At the RS-DDH level, a neutral O vacancy defect (next to 1 In and 2 Ta) in tetragonal indium orthotantalate (space group No. 109) (periodic cell with 24 atoms) shows a calculated widest band gap in the vicinity of the Fermi level of 2.700 eV and a calculated energy gap between occupied and unoccupied states of 2.700 eV.

At the HISS level, a Ga substitutional on In in monoclinic indium pyrosilicate (space group No. 12) (substitution level 1/8) shows a calculated widest band gap in the vicinity of the Fermi level of 6.000 eV and a calculated energy gap between occupied and unoccupied states of 6.000 eV.

At the DFT-HSE06 level, a Te substitutional on P (next to 4 Ga) in orthorhombic ordered In$_{0.25}$Ga$_{0.75}$P (space group No. 38) (substitution level 1/16) (remark: doubtful: the run may have ended in a false, metastable or unconverged electronic or spin state) shows a calculated widest band gap in the vicinity of the Fermi level of 1.821 eV.

At the DFT-HSE06 level, tetragonal Pb$_{3}$SnSe$_{2}$Te$_{2}$ (space group No. 99) shows a calculated widest band gap in the vicinity of the Fermi level of 0.293 eV and a calculated energy gap between occupied and unoccupied states of 0.293 eV.

According to DD-r2SCANH, a neutral Te vacancy defect (next to 1 Ca, 2 Pb and 3 Sr) in monoclinic Sr$_{2}$CaPbTe$_{4}$ (space group No. 10) (periodic cell with 32 atoms) has a calculated widest band gap in the vicinity of the Fermi level of 1.614 eV and a calculated energy gap between occupied and unoccupied states of 1.614 eV.

According to SCAN+rVV10, CaTi2O4-type magnesium aluminium oxide has a calculated widest band gap in the vicinity of the Fermi level of 6.111 eV and a calculated energy gap between occupied and unoccupied states of 6.111 eV.

According to DFT-HSE06, orthorhombic Na$_{2}$PSe$_{3}$ (space group No. 64) has a calculated widest band gap in the vicinity of the Fermi level of 2.824 eV and a calculated energy gap between occupied and unoccupied states of 2.824 eV.

According to r2SCAN+D3(BJ), an Al substitutional on In (site 2 of 2) in rhombohedral indium(II) selenide (x_Al = 12.5%) has a calculated widest band gap in the vicinity of the Fermi level of 0.988 eV and a calculated energy gap between occupied and unoccupied states of 0.988 eV. In experiments on undoped InSe (γ, R3m), the band gap is 1.25 eV (single crystal, 298 K, PL peak energy, exfoliated multilayer flake about 20 nm thick, photoluminescence).

At the DFT-HSE06 level, a Ge substitutional on Sn in cubic barium metastannate (space group No. 221) (substitution level 1/8) shows a calculated widest band gap in the vicinity of the Fermi level of 2.281 eV and a calculated energy gap between occupied and unoccupied states of 2.281 eV. Measurements on undoped BaSnO3 (perovskite, Pm-3m) find a band gap of 3.1 eV.

According to DFT-HSE06, neutral Se on the As site in TlAsSe3 (space group No. 4) (40-atom supercell) has a calculated widest band gap in the vicinity of the Fermi level of 0.868 eV and a calculated energy gap between occupied and unoccupied states of 0.000 eV.

At the DFT-HSE06 level, monoclinic ordered W$_{0.75}$Mo$_{0.25}$S$_{1.25}$Te$_{0.75}$ (space group No. 6) shows a calculated widest band gap in the vicinity of the Fermi level of 0.230 eV and a calculated energy gap between occupied and unoccupied states of 0.230 eV.

At the BLYP level, a neutral Cu interstitial defect in trigonal Sr$_{2}$MgS$_{3}$ (space group No. 164) (periodic cell with 24 atoms) shows a calculated widest band gap in the vicinity of the Fermi level of 2.073 eV and a calculated energy gap between occupied and unoccupied states of 0.000 eV.

According to DFT-HSE06, a Sc substitutional on Cd in tetragonal Cu$_{2}$CdGeTe$_{4}$ (space group No. 121) (substitution level 1/4) has a calculated widest band gap in the vicinity of the Fermi level of 0.252 eV and a calculated energy gap between occupied and unoccupied states of 0.000 eV.

At the DFT-HSE06 level, an Al substitutional on Cd (site 1 of 2) in trigonal MgCdHgS$_{3}$ (space group No. 156) (substitution level 1/8) shows a calculated widest band gap in the vicinity of the Fermi level of 1.103 eV and a calculated energy gap between occupied and unoccupied states of 0.000 eV.

According to GW (G₀W₀@r2SCAN), Tl3BO3 (space group P63/m) has a calculated widest band gap in the vicinity of the Fermi level of 2.104 eV and a calculated energy gap between occupied and unoccupied states of 2.104 eV.

According to r2SCAN+rVV10, a Se substitutional on O in lithium niobite (LiNbO$_{2}$) (substitution level 1/16) has a calculated widest band gap in the vicinity of the Fermi level of 1.717 eV and a calculated energy gap between occupied and unoccupied states of 1.717 eV.